Simulation summary

formula	symmetry	case	theory	remark	result	experiment
WGe	#198	-4.5% uniaxial strain along [111]	HSE06 hybrid DFT	-	density of states within about 0.2 eV of the Fermi level 0.472 states/eV per atom; energy relative to the unstrained cell 34.55 meV/atom; uniaxial stress, positive in tension -16.34 GPa	-
GaP	#136	-	r2SCAN meta-GGA	-	density 3.915 g/cm³; mean distance to the nearest neighbour 2.342 Å; lattice constant a 6.655 Å; lattice constant c 3.858 Å; mean distance from the P site to its 4 nearest neighbours 2.365 Å	GaP (cubic -43m, F-43m): density = 4130 kg/m³
Sc4SnSiO4	Cmmm	-	HSE06 hybrid DFT	-	volume 16.4 Å³ per atom	-
BaHOI	#186	-	r2SCAN meta-GGA	-	hole mass (harmonic mean over directions) 1.185 m_e	-
Zn3CdMg2O6	#156	+1.6% biaxial strain in the (10-10) plane, other dimensions held	DFT (PBEsol)	doubtful	static dielectric constant 24.0	-
Pd3Ir	#139	-	r2SCAN meta-GGA	-	volume 14.6 Å³ per atom	-
Mg2Cd2HgSeTe4	Cm	-	optPBE-vdW	-	hole mass (harmonic mean over directions) 0.219 m_e; energy of mixing from Cd4HgSeTe4 and Mg4HgSeTe4 in the Imm2 structure 2.018 meV/atom	-
Ta4WMoPt2	Amm2	-	HSE12s+SOC	-	calculated band gap 0.00 eV	-
Zn3SSe2	#119	+0.8% biaxial strain in the (001) plane	HSE06 hybrid DFT	-	calculated band gap 2.65 eV	-
rhombohedral Bi2Se3	#166	-4.5% uniaxial strain along [0001]	PET-OMAD-S+D3(BJ) (machine-learned potential)	-	lowest optical phonon at the zone centre (negative if imaginary) 46.50 cm⁻¹	-
Au2AgTeSe3I	#8	-	DFT (PBEsol)	-	volume 26.9 Å³ per atom	-
AlP	#136	+0.5% biaxial strain in the (100) plane	GFN1-xTB (tight binding)	-	energy relative to the unstrained cell 0.336 meV/atom; mean in-plane stress, positive in tension 0.479 GPa	-
Sr2TeF2	#139	-	DFT (PBEsol)	-	elastic Debye temperature 268.5 K	-
WNbTa4	#12	-0.8% biaxial strain in the (010) plane	HSE06 hybrid DFT	-	density of states within about 0.2 eV of the Fermi level 0.891 states/eV per atom; energy relative to the unstrained cell 2.219 meV/atom; mean in-plane stress, positive in tension -2.523 GPa	-
SnBaS2	#6	-	GLLB-SC	-	electron effective mass 0.38 electron masses	-
MoV2TiO6	#146	+1.2% biaxial strain in the (11-20) plane	DFT (PBEsol)	-	volume 10.0 Å³ per atom	-
Al2MgTe4	#166	-	DD-RSH-CAM	-	calculated smallest direct gap 1.538 eV	-
CuSrSF	#129	-	BEEF-vdW	-	formation energy -2.17 eV per atom	-
B19 PtV	#51	-	TM	-	formation energy -0.55 eV per atom	-
Cu2MgGeSeTe3	#8	-	M11-L	-	electron effective mass 0.40 electron masses	-
TeSe2	#5	-1.6% uniaxial strain along [010]	optPBE-vdW	doubtful: it relaxed to a cell whose proportions differ from the given one's by over 8%; without LO-TO splitting	highest zone-center phonon 175 cm⁻¹	-
PdGeSi	#107	-	OFR2	-	volume 15.7 Å³ per atom	-
Au9Pt2Ni	#12	+1.5% biaxial strain in the (001) plane	r2SCAN+SOC	-	density of states within about 0.4 eV of the Fermi level 0.525 states/eV per atom	-
ordered In0.25Al0.75P0.5Sb0.5	#115	-	r2SCAN meta-GGA	-	hole mass (harmonic mean over directions) 0.235 m_e	-